Task: estimate the GGA-PBEsol result for Sr2AuAl (space group R3m) (on the lattice of Sr2PdAl).
Answer: DOS near E_F (about ±0.2 eV) 0.953 states/eV per atom, average v_F 3.268 10⁵ m/s, orientationally averaged unscreened plasma frequency 3.547 eV, intraband plasma frequency ω_p (E ∥ ab) 3.870 eV, direction-averaged resistivity scaling figure of merit (ρ_0λ) 17.19 10⁻¹⁶ Ω m² and basal-plane ρλ 15.77 10⁻¹⁶ Ω m²

Task: estimate the HSE06 hybrid DFT result for BaMg2Au (space group R3m).
Answer: DOS near E_F (about ±0.2 eV) 0.531 states/eV per atom and average v_F 5.883 10⁵ m/s

Task: estimate the GGA-PBEsol result for Ru5Ni (space group P-6m2) (external pressure of 5 GPa).
Answer: DOS near E_F (about ±0.2 eV) 0.939 states/eV per atom

Q: What does GGA-PBEsol give for Tl2VF6 (space group Fm-3m) (-0.8% uniaxial strain along [111]) (remark: doubtful: the average over energy may be far from the value at the Fermi level itself, and can even change the other way)?
A: The DOS near E_F (about ±0.2 eV) is 0.870 states/eV per atom.

Task: estimate the rMS-RPBEl result for Ba2TiTaO6 (space group P4/mmm).
Answer: DOS near E_F (about ±0.2 eV) 0.227 states/eV per atom

Q: What does rVV10 give for ScTlTe3 (space group Cmc2_1)?
A: The DOS near E_F (about ±0.2 eV) is 0.240 states/eV per atom.

Task: estimate the GGA-PBEsol result for WTiSi2 (space group P4mm) (lattice fixed to that of WMoSi2).
Answer: DOS near E_F (about ±0.2 eV) 0.491 states/eV per atom, average v_F 4.882 10⁵ m/s, orientationally averaged unscreened plasma frequency 4.971 eV, intraband plasma frequency ω_p (E ∥ ab) 5.656 eV, intraband plasma energy for polarisation parallel to the c axis 3.187 eV and direction-averaged resistivity scaling figure of merit (ρ_0λ) 10.67 10⁻¹⁶ Ω m²

Task: estimate the DFT-LDA result for Sr2Au2ZnSi5 (space group Amm2) (ε_[100] = +1%, uniaxial).
Answer: DOS near E_F (about ±0.2 eV) 0.354 states/eV per atom, E(ε) − E(0) 0.381 meV/atom and uniaxial stress (tension positive) 0.730 GPa